Simulation summary

Compound  Space group  Method  Remark  ΔE_mix vs. F-43m LuNiSb and F-43m YNiSb [meV per atom]
YLu3Ni4Sb4  P-43m  PBE0  doubtful: it includes the strain energy of another functional's geometry  1.189